Calculated properties

formula  space group  method  remark  magnetic moment [Bohr magnetons per atom]
LuFe4Hf3O12  P21/m, No. 11  r2SCAN+U  -  0.00
MgCo5Al4  C2/m  r2SCAN  -  0.00
MoFeCo4Ga2  P4/mmm, No. 123  r2SCAN  -  1.00
hexagonal Na3Bi  P63/mmc, No. 194  r2SCAN  -  0.00
CsAuO2  I41/amd  r2SCAN  -  0.00
FrMnF6  Pbca  r2SCAN+U  the magnetic order is undecided  0.25
Ce2Fe15Ga2  R-3m, No. 166  r2SCAN  -  1.88
Cs2Au3In  Pmma  PBE  -  0.00
Cs3VO4  I-43m, No. 217  r2SCAN  -  0.00
rutile MnF2  P42/mnm  r2SCAN+U+rVV10  -  0.00
BaAu2(CN)4  I4/mmm, No. 139  r2SCAN  -  0.00
LaRh4As3  P4/mmm, No. 123  r2SCAN  -  0.00
K3Ru4P5  Cmcm, No. 63  r2SCAN+rVV10  -  0.00
BaCdZn  P63/mmc  r2SCAN  -  0.00
CsNbN2  I-42d, No. 122  r2SCAN  -  0.00
Ba2ZnF6  I4/mmm, No. 139  PBE  -  0.00